Simulation summary

monoclinic Nb$_{4}$Pt$_{2}$In$_{5}$ (space group No. 10) by r2SCAN -> density of states within about 0.4 eV of the Fermi level 0.502 states/eV per atom
orthorhombic Pb$_{4}$GaTaO$_{8}$ (space group No. 65) by HSE06 -> calculated smallest direct gap 2.694 eV, hole mass (harmonic mean over directions) 0.506 m_e
tetragonal Lu$_{2}$Ni$_{4}$InSi$_{3}$ (space group No. 115) by PBEsol (remark: doubtful) -> extinction coefficient at 589 nm 2.720
Cu3Fe2Co (space group Pm) by PET-OMat-S (machine-learned potential) (remark: without LO-TO splitting) -> highest zone-center phonon 270 cm⁻¹